First-principles data

Task: estimate the r2SCAN-D4//ωB97X-D3(BJ) result for the gas-phase dissociative electron attachment e⁻ + BCl2(SMe) → BCl(SMe) + Cl⁻ (remark: not checked against measurements).
Answer: thermodynamic threshold (T = 0 K) 1.33 eV

Task: estimate the RPBE + transition-state theory with r2SCAN vibrations result for V_Ni–V_Si complex in cubic NiSi₂ (nickel disilicide) (space group Fm3̄m, No. 225) (remark: the same calculation in r2SCAN missed its lab check on diffusion in compounds; an unusually large prefactor, for which the harmonic approximation is untested).
Answer: log10 of the defect diffusion coefficient in cm²/s at 300 °C -11.2

Task: estimate the rev-vdW-DF2 result for HI/Mo(111) (remark: this method missed its lab check).
Answer: ΔE_ads (negative for stable adsorption) -0.80 eV

Task: estimate the RPBE//rev-vdW-DF2 result for the heterogeneous reaction RhF₆(gas) + 3 H₂(gas) → Rh(solid) + 6 HF(gas) (remark: this method missed its lab check, putting depositions too far uphill).
Answer: ΔE_elec of reaction -7.35 eV, Gibbs free energy change at 200 °C for gaseous reactants and products each at 1 bar -8.55 eV, Gibbs free energy change at 300 °C for gaseous reactants and products each at 1 bar -8.88 eV and Gibbs free energy change at 400 °C for gaseous reactants and products each at 1 bar -9.20 eV

Task: estimate the HSE06 hybrid DFT result for a Si vacancy with added 3 H near the interface of SiO2 on Si(001) (model 3) (3.4 Å from interface 1 on the Si side) (remark: one site in one model).
Answer: total spin magnetisation in charge state 0 1 Bohr magnetons and highest Hirshfeld atomic spin density, on Si, q = 0 0.50 Bohr magnetons

Task: estimate the PBE0-D3(BJ)//ωB97X-D3(BJ) result for the gas-phase dissociative electron attachment e⁻ + AlMe2(NEtMe) → AlMe(NEtMe) + CH3⁻ (remark: not checked against measurements).
Answer: thermodynamic threshold (T = 0 K) 3.49 eV

Q: What does r2SCAN + a Boltzmann size-effect model give for LiCu2Si (space group Fm-3m) ((001) top surface, current in that plane and perpendicular to [110], single crystal with fully diffuse surfaces) (remark: not checked against measurements; its bulk resistivity comes from a calculation that missed its lab check)?
A: The resistivity of a 5 nm wide square wire at 295 K is 24.3 uOhm cm, the resistivity of a 10 nm wide square wire at 295 K is 14.8 uOhm cm and the resistivity of a 20 nm wide square wire at 295 K is 9.87 uOhm cm.

Task: estimate the ωB97M-V//ωB97X-D3(BJ) result for the breakup of the free negative ion InF₂⁻ into InF and F⁻ fragments (remark: not checked against measurements).
Answer: dissociation energy at 0 K 2.38 eV